Simulation summary

We ran r²SCAN on B3CuNb5 in I4/mcm, No. 140 (remark: the magnetic order is undecided) and found that its largest local moment is 0.08 Bohr magnetons, its magnetization is 0.04 T, its magnitude of the spin polarisation of the Fermi-level density of states is 7 % and its ferromagnetic stabilization energy relative to the lowest competing magnetic order is 0.0 meV per magnetic atom.
When MnFeB in C2/c is calculated with r²SCAN, the largest local moment is 2.52 Bohr magnetons, the magnetization is 0.00 T, the magnitude of the spin polarisation of the Fermi-level density of states is 0.00 % and the ferromagnetic stabilization energy relative to the lowest competing magnetic order is -9 meV per magnetic atom.
We ran r²SCAN on Mn2N5Ti3 in P4/mmm, No. 123 and found that its largest local moment is 3.39 Bohr magnetons, its magnetization is 0.22 T, its magnitude of the spin polarisation of the Fermi-level density of states is 6 % and its ferromagnetic stabilization energy relative to the lowest competing magnetic order is -35 meV per magnetic atom.
When Li7Nb2O9 in P-1, No. 2 is calculated with r²SCAN (remark: the magnetic order is undecided), the largest local moment is 0.75 Bohr magnetons, the magnetization is 0.07 T and the ferromagnetic stabilization energy relative to the lowest competing magnetic order is 0.0 meV per magnetic atom.
When IrO4Sn in Pmma, No. 51 is calculated with r²SCAN+rVV10 (remark: the magnetic order is undecided), the largest local moment is 0.15 Bohr magnetons, the magnetization is 0.00 T, the magnitude of the spin polarisation of the Fermi-level density of states is 6 % and the ferromagnetic stabilization energy relative to the lowest competing magnetic order is 1 meV per magnetic atom.
We ran r²SCAN+U on BaMnTaO5 in C2/m and found that its largest local moment is 3.27 Bohr magnetons, its magnetization is 0.00 T and its ferromagnetic stabilization energy relative to the lowest competing magnetic order is -14 meV per magnetic atom.
We ran GGA-PBEsol on ScTi3Mn8 in R3m and found that its largest local moment is 0.52 Bohr magnetons, its magnetization is 0.27 T, its magnitude of the spin polarisation of the Fermi-level density of states is 34 % and its ferromagnetic stabilization energy relative to the lowest competing magnetic order is 6 meV per magnetic atom.
When Ac4Mn3NiO12 in I4_1/a, No. 88 is calculated with r²SCAN+U, the largest local moment is 3.72 Bohr magnetons, the magnetization is 0.61 T, the magnitude of the spin polarisation of the Fermi-level density of states is 100 % and the ferromagnetic stabilization energy relative to the lowest competing magnetic order is 64 meV per magnetic atom.
We ran r²SCAN+U on CaCu3O4 in Pm-3n, No. 223 and found that its largest local moment is 0.59 Bohr magnetons, its magnetization is 0.00 T and its ferromagnetic stabilization energy relative to the lowest competing magnetic order is -74 meV per magnetic atom.
When BaCoO4Pt in P-1, No. 2 is calculated with r²SCAN+U (remark: the magnetic order is undecided), the largest local moment is 1.78 Bohr magnetons, the magnetization is 0.00 T and the ferromagnetic stabilization energy relative to the lowest competing magnetic order is -1 meV per magnetic atom.
We ran r²SCAN+U on B2CaCu2O6 in I-42m, No. 121 and found that its largest local moment is 0.69 Bohr magnetons, its magnetization is 0.00 T and its ferromagnetic stabilization energy relative to the lowest competing magnetic order is -10.4 meV per magnetic atom.
When CuFe2S2Se2Tl in I-4m2, No. 119 is calculated with r²SCAN, the largest local moment is 3.37 Bohr magnetons, the magnetization is 0.00 T and the ferromagnetic stabilization energy relative to the lowest competing magnetic order is -390.9 meV per magnetic atom.